Computed values

ZnHf4N3 in P63/mmc, dilute B solute by DFT (r2SCAN) -> N-site substitutional solution enthalpy of B -1.47 eV, ΔH$_{sol}$(B on N site) at saturation -0.01 eV, misfit volume of substitutional boron on the nitrogen sublattice 4.6 Å³